| Crystal | Symmetry | Case | Theory | Result |
|---|---|---|---|---|
| MgCu2SiSe3Te | Cm | (010) surface, 12.2 Å film | r2SCAN+SOC | surface formation energy 0.55 J/m² |
| Sr4Te3 | #166 | neutral V_Te (site 2 of 2), Sr-rich environment, 28 atoms per supercell | r²SCAN | formation energy E_f 0.54 eV |